First-principles data

Formula & Case & Theory & Remark & Result \\
\hline
amorphous phase of InGaZnO$_{4}$ (3 K/ps quench) & O atom (bonded to 1 In, 1 Ga and 1 Zn; 2.88 Å from the defect) at an O vacancy (charge +2; the missing O was bonded to 2 Ga and 1 Zn; nearest metals Ga at 1.9 Å, Zn at 1.9 Å, Ga at 2.0 Å, Zn at 3.2 Å and Zn at 3.3 Å) & HSE06 on r²SCAN geometries & such values missed their lab check; a learned potential made the glass & ¹⁷O C_Q 5.38 MHz \\
amorphous In-Ga-Zn oxide (In:Ga:Zn = 10:1:1) & O atom (bonded to 3 In; 3.94 Å from the defect) at interstitial H (charge -1; as H on metal; nearest metals In at 1.9 Å, In at 2.2 Å, In at 2.6 Å, In at 3.2 Å and In at 3.3 Å) & r2SCAN & such values missed their lab check; a learned potential made the glass; usually not the lowest form at this charge & ¹⁷O C_Q 4.92 MHz; quadrupolar asymmetry parameter η$_{Q}$ 0.29 \\
In-Ga-Zn oxide (amorphous, 3:1:1 metal atomic ratio) & O atom (bonded to 3 In; 3.59 Å from the defect) at an O vacancy (charge 0; the missing O was bonded to 1 In and 2 Ga; nearest metals Ga at 1.6 Å, In at 1.7 Å, Ga at 2.4 Å, Zn at 2.6 Å and In at 3.4 Å) & HSE06 on r²SCAN geometries & such values missed their lab check; a learned potential made the glass & ¹⁷O C_Q 3.43 MHz \\
In-Ga-Zn oxide (amorphous, 1:3:2 metal atomic ratio) & O atom (bonded to 2 Ga and 1 Zn at 1.81 to 1.99 Å), defect-free, quenched sample 5 & r²SCAN with semicore states & such values missed their lab check; a learned potential made the glass & ¹⁷O C_Q 5.28 MHz \\
amorphous In-Zn oxide (In:Zn = 5:1) & O atom (bonded to 3 In and 1 Zn at 2.12 to 2.29 Å), defect-free, quenched sample 2 & LAK on r²SCAN geometries & such values missed their lab check; a learned potential made the glass; the sign means little, as η is near 1 & ¹⁷O C_Q -3.53 MHz \\
In-Ga-Zn oxide (amorphous, 1:2:1 metal atomic ratio) & O atom (bonded to 2 Ga and 1 Zn; to 1 In, 2 Ga and 1 Zn without the defect; 2.02 Å from the defect) at interstitial H (charge -1; as a hydroxyl; nearest metals Ga at 2.4 Å, Zn at 2.5 Å, Zn at 2.5 Å, In at 2.6 Å and Ga at 2.8 Å) & HSE06 on r²SCAN geometries & such values missed their lab check; a learned potential made the glass; metals trap two of the electrons, and in HSE06 such forms are almost never as stable as charge +1 & ¹⁷O C_Q 3.61 MHz \\
In-Ga-Zn oxide (amorphous, 2:1:2 metal atomic ratio) & O atom (bonded to 2 In and 2 Zn at 1.94 to 2.31 Å), defect-free, quenched sample 1 & LAK on r²SCAN geometries & such values missed their lab check; a learned potential made the glass & ¹⁷O C_Q -1.80 MHz \\
a-GaZnO (Ga:Zn = 2:1) & O atom (neighbours Ga at 1.81 Å (which has 4 O), Ga at 1.85 Å (4 O), Ga at 2.17 Å (4 O); 2.59 Å from the defect) at an O vacancy holding one H (charge -1; as H on metal; the missing O was bonded to 3 Ga; nearest metals Ga at 1.4 Å, Ga at 1.6 Å, Ga at 2.2 Å, Ga at 3.4 Å and Zn at 3.4 Å) & HSE06 on r²SCAN geometries & such values missed their lab check; a learned potential made the glass; metals trap two of the electrons, and in HSE06 such forms are almost never as stable as charge +1 & ¹⁷O C_Q -5.79 MHz; quadrupolar asymmetry parameter η$_{Q}$ 0.82 \\
amorphous In-Ga-Zn oxide (In:Ga:Zn = 2:1:1) & O atom (bonded to 1 In, 1 Ga and 1 Zn at 1.86 to 2.18 Å), defect-free, quenched sample 1 & r²SCAN with semicore states & such values missed their lab check; a learned potential made the glass & ¹⁷O C_Q 4.65 MHz \\
In-Ga-Zn oxide (amorphous, 4:1:1 metal atomic ratio) & O atom (bonded to 2 In and 1 Ga; to 3 In and 1 Ga without the defect; 2.80 Å from the defect) at an O vacancy holding two H (charge 0; as two H on metals; the missing O was bonded to 2 In, 1 Ga and 1 Zn; nearest metals Ga at 2.0 Å, In at 2.4 Å, Zn at 2.4 Å, In at 2.5 Å and In at 3.2 Å) & LAK on r²SCAN geometries & such values missed their lab check; a learned potential made the glass & ¹⁷O C_Q 4.62 MHz \\
In-Ga-Zn oxide (amorphous, 2:2:1 metal atomic ratio) & O atom (bonded to 2 Ga and 1 Zn; 3.62 Å from the defect) at interstitial H (charge +1; as a hydroxyl; nearest metals Ga at 2.3 Å, Zn at 2.5 Å, Zn at 2.9 Å, In at 3.0 Å and In at 3.1 Å) & LAK on r²SCAN geometries & such values missed their lab check; a learned potential made the glass & ¹⁷O C_Q 5.16 MHz \\
a-GaZnO (Ga:Zn = 1:1) & O atom (bonded to 3 Zn; 2.57 Å from the defect) at interstitial H (charge -1; as H on metal; nearest metals Zn at 1.7 Å, Zn at 1.9 Å, Zn at 2.3 Å, Zn at 2.8 Å and Zn at 3.0 Å) & r2SCAN & such values missed their lab check; a learned potential made the glass; usually not the lowest form at this charge; includes a lasting rearrangement of the glass & ¹⁷O C_Q 4.06 MHz; quadrupolar asymmetry parameter η$_{Q}$ 0.58 \\
In-Ga-Zn oxide (amorphous, 3:1:2 metal atomic ratio) & O atom (bonded to 1 In and 2 Ga; to 1 In and 3 Ga without the defect; 2.14 Å from the defect) at an O vacancy holding two H (charge +2; as one H on metal and a hydroxyl; the missing O was bonded to 2 In and 1 Ga; nearest metals In at 2.1 Å, In at 2.4 Å, Ga at 2.4 Å, Ga at 3.2 Å and Zn at 3.5 Å) & HSE06 on r²SCAN geometries & such values missed their lab check; a learned potential made the glass & ¹⁷O C_Q 3.68 MHz \\
amorphous Ga$_{2}$O$_{3}$ & O atom (bonded to 3 Ga; 3.43 Å from the defect) at interstitial H (charge -1; as H on metal; nearest metals Ga at 1.6 Å, Ga at 1.7 Å, Ga at 2.5 Å, Ga at 2.6 Å and Ga at 3.2 Å) & LAK on r²SCAN geometries & such values missed their lab check; a learned potential made the glass; usually not the lowest form at this charge & ¹⁷O C_Q 5.10 MHz \\
amorphous In2O3 & O atom (bonded to 4 In; 2.82 Å from the defect) at an O vacancy (charge 0; the missing O was bonded to 4 In; nearest metals In at 1.6 Å, In at 2.1 Å, In at 2.1 Å and In at 2.7 Å) & HSE06 on r²SCAN geometries & such values missed their lab check; a learned potential made the glass; it may ionize in a larger cell & ¹⁷O C_Q -2.54 MHz \\
amorphous In-Ga oxide (In:Ga = 1:1) & O atom (bonded to 3 In and 1 Ga; 2.94 Å from the defect) at interstitial H (charge -1; as a hydroxyl; nearest metals Ga at 2.5 Å, In at 2.6 Å, Ga at 2.8 Å, In at 3.2 Å and In at 3.3 Å) & HSE06 on r²SCAN geometries & such values missed their lab check; a learned potential made the glass; metals trap two of the electrons, and in HSE06 such forms are almost never as stable as charge +1 & ¹⁷O C_Q -2.20 MHz \\